NaHSe [No. 99] | N12 (remark: doubtful) | orientationally averaged effective hole mass (harmonic average): 1.231 mₑ
ordered SnSe$_{0.5}$Te$_{0.5}$, ultrathin sheet | DFT (PBEsol) | orientationally averaged effective hole mass (harmonic average): 0.086 mₑ
high-pressure clinoenstatite (MgSiO$_3$), [001], [010] shear strain component = +3.6% | r2SCAN meta-GGA (remark: doubtful) | orientationally averaged effective hole mass (harmonic average): 2.636 mₑ
SrMgYTaO$_6$ [No. 216] | MS2 | orientationally averaged effective hole mass (harmonic average): 1.125 mₑ
Zn2Si2P3Sb [C2] | DFT (PBEsol) | orientationally averaged effective hole mass (harmonic average): 0.211 mₑ
Pb$_4$SnSe$_3$Te$_2$ [No. 166] | optB88-vdW (remark: doubtful) | orientationally averaged effective hole mass (harmonic average): 0.106 mₑ
C$_4$H$_2$N$_{10}$O$_7$ [No. 7], external pressure of 3 GPa | r2SCAN+D3(BJ) | orientationally averaged effective hole mass (harmonic average): 2.695 mₑ
hexagonal ZnTiO$_3$, under biaxial strain of +3% in the (0001) plane, other dimensions fixed | r2SCAN meta-GGA (remark: doubtful) | orientationally averaged effective hole mass (harmonic average): 1.608 mₑ
C$_{38}$H$_{22}$ [No. 14] | TASK | orientationally averaged effective hole mass (harmonic average): 3.505 mₑ
CdB2O4 [I4/m], -2.4% uniaxial strain along [001] | GLLB-SC | orientationally averaged effective hole mass (harmonic average): 1.593 mₑ
ordered Mg$_{1.5}$Zn$_{0.5}$AlPN$_4$ [No. 1] | DFT (PBEsol) (remark: doubtful) | orientationally averaged effective hole mass (harmonic average): 1.325 mₑ
MgLa$_2$HfO$_6$ [No. 148] | r2SCAN meta-GGA | orientationally averaged effective hole mass (harmonic average): 1.115 mₑ
Ca2Y3ScO8 [Cm] | r2SCAN meta-GGA (remark: doubtful) | orientationally averaged effective hole mass (harmonic average): 1.403 mₑ
MoWO6 [P4mm], -2.4% uniaxial strain along [110], other dimensions held | r2SCAN meta-GGA (remark: doubtful: two programs disagree under PBEsol) | orientationally averaged effective hole mass (harmonic average): 2.435 mₑ | E(ε) − E(0): 13.68 meV atom⁻¹
SiF$_2$O$_3$S$_2$ [No. 152] | r2SCAN+D3(BJ) (remark: doubtful) | orientationally averaged effective hole mass (harmonic average): 4.665 mₑ
Cs$_5$AuO$_2$Te [No. 123], uniaxially strained by -0.75% along [001] | r2SCAN meta-GGA (remark: doubtful) | orientationally averaged effective hole mass (harmonic average): 1.865 mₑ
Hf$_4$N$_2$O$_5$ [No. 108] | HSE06 hybrid DFT | orientationally averaged effective hole mass (harmonic average): 1.625 mₑ
K$_2$Ge$_2$F$_4$ICl [No. 6] | r2SCAN meta-GGA (remark: doubtful) | orientationally averaged effective hole mass (harmonic average): 1.794 mₑ
CsY$_2$F$_7$ [No. 65] | DFT (PBEsol) | orientationally averaged effective hole mass (harmonic average): 2.771 mₑ
C$_{30}$H$_{12}$O$_4$ [No. 2], external pressure of 2 GPa | rVV10 | orientationally averaged effective hole mass (harmonic average): 1.399 mₑ
Al$_2$TeO$_6$ [No. 162], -3% equibiaxial strain in (11-20) | DFT (PBEsol) | orientationally averaged effective hole mass (harmonic average): 0.888 mₑ | E(ε) − E(0): 27.32 meV atom⁻¹ | average in-plane stress (tensile positive): -16.06 GPa
AgNCO [P21/m], at 1.5 GPa | r2SCAN+D3(BJ) (remark: doubtful) | orientationally averaged effective hole mass (harmonic average): 1.557 mₑ
BaGa2P2O7 [R32], on the lattice of BaGa2B2O7 | LAK (remark: doubtful: a control may not isolate what it is meant to, or may not be quite as described) | orientationally averaged effective hole mass (harmonic average): 1.750 mₑ
ordered Hf$_{0.5}$Ti$_{0.5}$O$_2$ [No. 115] | DFT (PBEsol) (remark: doubtful) | orientationally averaged effective hole mass (harmonic average): 1.134 mₑ